Computed values

* rhombohedral HgUO4 [No. 166]: r²SCAN+D4 magnetic moment per atom 0.00 Bohr magnetons per atom